{"compound": "amorphous InGaZnO4 (a-InGaZnO4)", "system": "O atom (neighbours Ga at 1.86 Å (which has 4 O), Ga at 1.87 Å (4 O), Ga at 2.05 Å (5 O), Zn at 2.17 Å (4 O)), quenched, defect-free, sample ID 7, 1 eV broadening applied, energy calibrant: measured ZnO peak", "method": "r2SCAN with half a core hole", "remark": "not checked against measurements; a learned potential made the glass", "oxygen K-edge photoabsorption cross section at peak 1 of 2 [Mb]": 1.20, "O K-edge absorption cross section at the 2nd of 2 peaks [Mb]": 1.13}